amorphous In-Ga-Zn oxide (In:Ga:Zn = 5:1:3), Zn atom (bonded to 4 O; 2.18 Å from the defect) at an O vacancy (charge +2; the missing O was bonded to 3 In and 1 Zn; nearest metals Zn at 2.2 Å, In at 2.4 Å, In at 2.5 Å, In at 2.6 Å and In at 3.0 Å) / LAK on r2SCAN geometries (remark: such values missed their lab check; a learned potential made the glass) / quadrupole coupling C_Q of ⁶⁷Zn 45.3 MHz
a-In–Ga–Zn–O with cation ratio In:Ga:Zn = 2:1:3, Zn atom (neighbours O at 1.93, 1.96, 2.00 and 2.01 Å; nearest metal Zn at 2.77 Å; 2.16 Å from the defect) at an O vacancy (charge +2; the missing O was bonded to 2 Ga and 2 Zn; nearest metals Ga at 2.1 Å, Zn at 2.2 Å, Zn at 2.4 Å, Ga at 2.4 Å and Zn at 3.2 Å) / HSE06 on r2SCAN geometries (remark: such values missed their lab check; a learned potential made the glass) / quadrupole coupling C_Q of ⁶⁷Zn 23.9 MHz / field-gradient asymmetry η 0.30
non-crystalline In-Zn oxide of metal composition In:Zn = 1:2, Zn atom (bonded to 4 O at 1.92 to 2.02 Å), quenched structure 6, no defects / r2SCAN with semicore states (remark: such values missed their lab check; a learned potential made the glass) / quadrupole coupling C_Q of ⁶⁷Zn -15.5 MHz
a-In–Ga–Zn–O with cation ratio In:Ga:Zn = 1:4:1, Zn atom (with a share of the trapped electrons; neighbours O at 1.96, 1.99 and 2.04 Å; nearest metal Ga at 2.39 Å; 4.61 Å from the defect) at an O vacancy holding one H (charge -1; as H on metal; the missing O was bonded to 1 In, 1 Ga and 2 Zn; nearest metals Zn at 1.9 Å, Zn at 2.0 Å, Ga at 2.2 Å, In at 2.2 Å and Ga at 3.4 Å) / HSE06 on r2SCAN geometries (remark: such values missed their lab check; a learned potential made the glass; metals trap two of the electrons, and in HSE06 such forms are almost never as stable as charge +1; includes a lasting rearrangement of the glass) / quadrupole coupling C_Q of ⁶⁷Zn 12.4 MHz / field-gradient asymmetry η 0.56
a-In–Ga–Zn–O with cation ratio In:Ga:Zn = 1:3:2, Zn atom (bonded to 3 O; 3.14 Å from the defect) at an O vacancy holding one H (charge -1; as H on metal; the missing O was bonded to 2 In, 1 Ga and 1 Zn; nearest metals Ga at 2.1 Å, In at 2.2 Å, Zn at 2.2 Å, In at 2.4 Å and Zn at 3.2 Å) / LAK on r2SCAN geometries (remark: such values missed their lab check; a learned potential made the glass; it may ionize in a larger cell; metals trap two of the electrons, and in HSE06 such forms are almost never as stable as charge +1; the sign means little, as η is near 1) / quadrupole coupling C_Q of ⁶⁷Zn 47.5 MHz
amorphous In-Zn oxide (In:Zn = 1:3), Zn atom (bonded to 4 O; 2.57 Å from the defect) at an O vacancy (charge 0; the missing O was bonded to 4 Zn; nearest metals Zn at 1.2 Å, Zn at 1.5 Å, Zn at 2.6 Å, Zn at 3.0 Å and Zn at 3.0 Å) / LAK on r2SCAN geometries (remark: such values missed their lab check; a learned potential made the glass; it may ionize in a larger cell; includes a lasting rearrangement of the glass) / quadrupole coupling C_Q of ⁶⁷Zn 23.4 MHz
amorphous In-Zn oxide (In:Zn = 1:5), Zn atom (bonded to 4 O at 1.94 to 2.01 Å) (the lower in coupling of 2 such), defect-free, quenched sample 6 / r2SCAN with semicore states (remark: such values missed their lab check; a learned potential made the glass; the sign means little, as η is near 1) / quadrupole coupling C_Q of ⁶⁷Zn 13.0 MHz
non-crystalline Ga-Zn oxide of metal composition Ga:Zn = 1:1, Zn atom (bonded to 4 O; 3.64 Å from the defect) at interstitial H (charge -1; as H on metal; nearest metals Ga at 1.5 Å, Zn at 2.1 Å, Ga at 2.7 Å, Zn at 2.9 Å and Ga at 3.1 Å) / r²SCAN (remark: such values missed their lab check; a learned potential made the glass; usually not the lowest form at this charge) / quadrupole coupling C_Q of ⁶⁷Zn -20.1 MHz / field-gradient asymmetry η 0.16
non-crystalline Ga-Zn oxide of metal composition Ga:Zn = 1:5, Zn atom (bonded to 4 O; 3.86 Å from the defect) at interstitial H (charge -1; as a hydroxyl; nearest metals Zn at 2.5 Å, Zn at 2.5 Å, Zn at 3.3 Å, Zn at 3.4 Å and Zn at 3.6 Å) / r²SCAN (remark: such values missed their lab check; a learned potential made the glass; it may ionize in a larger cell; metals trap two of the electrons, and in HSE06 such forms are almost never as stable as charge +1) / quadrupole coupling C_Q of ⁶⁷Zn 20.7 MHz / field-gradient asymmetry η 0.71
glassy InGaZnO$_4$, Zn atom (with a share of the trapped electrons; neighbours O at 1.98 and 2.19 Å; H at 1.70 Å; nearest metal Ga at 2.51 Å; 1.42 Å from the defect) at an O vacancy with one H 2.1 Å away (charge -1; as H on metal; the missing O was bonded to 1 Ga and 2 Zn; the metals nearest to the vacant site are Zn at 1.4 Å, Ga at 1.6 Å, Zn at 2.8 Å, Zn at 3.4 Å and Zn at 3.6 Å) / LAK on r2SCAN geometries (remark: such values missed their lab check; a learned potential made the glass; metals trap two of the electrons, and in HSE06 such forms are almost never as stable as charge +1; the sign means little, as η is near 1) / quadrupole coupling C_Q of ⁶⁷Zn 22.1 MHz / field-gradient asymmetry η 0.99
non-crystalline Ga-Zn oxide of metal composition Ga:Zn = 1:2, Zn atom (bonded to 4 O; 3.97 Å from the defect) at interstitial H (charge -1; as H on metal; nearest metals Ga at 1.7 Å, Zn at 1.7 Å, Ga at 2.6 Å, Zn at 2.9 Å and Zn at 3.3 Å) / r²SCAN (remark: such values missed their lab check; a learned potential made the glass; usually not the lowest form at this charge) / quadrupole coupling C_Q of ⁶⁷Zn 19.1 MHz / field-gradient asymmetry η 0.83
a-In–Ga–Zn–O with cation ratio In:Ga:Zn = 2:1:2, Zn atom (bonded to 4 O; 2.69 Å from the defect) at an O vacancy holding one H (charge +1; as H on metal; the missing O was bonded to 1 Ga and 3 Zn; nearest metals Zn at 2.0 Å, Zn at 2.2 Å, Ga at 2.3 Å, Zn at 2.7 Å and Zn at 3.3 Å) / LAK on r2SCAN geometries (remark: such values missed their lab check; a learned potential made the glass) / quadrupole coupling C_Q of ⁶⁷Zn -29.6 MHz
amorphous In-Ga-Zn oxide (In:Ga:Zn = 2:3:1), Zn atom (bonded to 4 O; 3.73 Å from the defect) at interstitial H (charge -1; as a hydroxyl; nearest metals Zn at 2.4 Å, Ga at 2.6 Å, In at 2.7 Å, In at 2.8 Å and Ga at 3.0 Å) / LAK on r2SCAN geometries (remark: such values missed their lab check; a learned potential made the glass; it may ionize in a larger cell; metals trap two of the electrons, and in HSE06 such forms are almost never as stable as charge +1) / quadrupole coupling C_Q of ⁶⁷Zn 21.7 MHz
non-crystalline In-Zn oxide of metal composition In:Zn = 1:1, Zn atom (bonded to 3 O and 1 H; to 4 O without the defect; 1.73 Å from the defect) at an O vacancy holding one H (charge +1; as H on metal; the missing O was bonded to 1 In and 2 Zn; nearest metals Zn at 1.7 Å, Zn at 1.9 Å, In at 2.2 Å, Zn at 3.3 Å and Zn at 3.5 Å) / r²SCAN (remark: such values missed their lab check; a learned potential made the glass) / quadrupole coupling C_Q of ⁶⁷Zn -8.8 MHz / field-gradient asymmetry η 0.83
a-In–Ga–Zn–O with cation ratio In:Ga:Zn = 1:3:6, Zn atom (bonded to 4 O; to 5 O without the defect; 3.82 Å from the defect) at interstitial H (charge -1; as H on metal; nearest metals Zn at 1.7 Å, Zn at 1.7 Å, Ga at 2.9 Å, Zn at 3.1 Å and Ga at 3.4 Å) / r²SCAN (remark: such values missed their lab check; a learned potential made the glass; usually not the lowest form at this charge) / quadrupole coupling C_Q of ⁶⁷Zn 50.0 MHz / field-gradient asymmetry η 0.05
non-crystalline In-Zn oxide of metal composition In:Zn = 2:1, Zn atom (bonded to 4 O; 3.62 Å from the defect) at interstitial H (charge +1; as a hydroxyl; nearest metals In at 2.6 Å, In at 2.7 Å, In at 3.0 Å, In at 3.1 Å and In at 3.1 Å) / LAK on r2SCAN geometries (remark: such values missed their lab check; a learned potential made the glass; includes a lasting rearrangement of the glass) / quadrupole coupling C_Q of ⁶⁷Zn 34.6 MHz
a-In–Ga–Zn–O with cation ratio In:Ga:Zn = 3:1:1, Zn atom (bonded to 4 O; 3.79 Å from the defect) at interstitial H (charge -1; as a hydroxyl; nearest metals Ga at 2.5 Å, In at 2.6 Å, In at 2.7 Å, Zn at 2.8 Å and In at 2.8 Å) / r²SCAN (remark: such values missed their lab check; a learned potential made the glass; it may ionize in a larger cell; metals trap two of the electrons, and in HSE06 such forms are almost never as stable as charge +1) / quadrupole coupling C_Q of ⁶⁷Zn 30.8 MHz / field-gradient asymmetry η 0.38
a-In–Ga–Zn–O with cation ratio In:Ga:Zn = 1:1:4, Zn atom (bonded to 4 O; 3.78 Å from the defect) at an O vacancy with one H 3.4 Å away (charge -1; as H on metal; the missing O was bonded to 1 Ga and 2 Zn; the metals nearest to the vacant site are Zn at 1.6 Å, Zn at 1.7 Å, Zn at 2.1 Å, Zn at 2.2 Å and Zn at 3.3 Å) / HSE06 on r2SCAN geometries (remark: such values missed their lab check; a learned potential made the glass; it may ionize in a larger cell; metals trap two of the electrons, and in HSE06 such forms are almost never as stable as charge +1; includes a lasting rearrangement of the glass) / quadrupole coupling C_Q of ⁶⁷Zn -22.6 MHz
non-crystalline Ga-Zn oxide of metal composition Ga:Zn = 2:1, Zn atom (bonded to 4 O at 1.92 to 2.24 Å), quenched structure 5, no defects / LAK on r2SCAN geometries (remark: such values missed their lab check; a learned potential made the glass) / quadrupole coupling C_Q of ⁶⁷Zn 39.0 MHz
amorphous In-Ga-Zn oxide (In:Ga:Zn = 2:1:1), Zn atom (bonded to 4 O; to 5 O without the defect; 2.14 Å from the defect) at an O vacancy (charge 0; the missing O was bonded to 3 In and 1 Zn; nearest metals In at 1.8 Å, Zn at 2.1 Å, In at 2.3 Å, In at 2.3 Å and Ga at 3.3 Å) / r²SCAN (remark: such values missed their lab check; a learned potential made the glass) / quadrupole coupling C_Q of ⁶⁷Zn 42.2 MHz / field-gradient asymmetry η 0.07
a-In–Ga–Zn–O with cation ratio In:Ga:Zn = 3:2:1, Zn atom (bonded to 5 O; 3.83 Å from the defect) at an O vacancy holding two H (charge 0; as two H on metals; the missing O was bonded to 2 In, 1 Ga and 1 Zn; nearest metals Zn at 1.7 Å, Ga at 2.0 Å, In at 2.8 Å, In at 2.8 Å and In at 3.2 Å) / r²SCAN (remark: such values missed their lab check; a learned potential made the glass; includes a lasting rearrangement of the glass) / quadrupole coupling C_Q of ⁶⁷Zn -22.9 MHz / field-gradient asymmetry η 0.68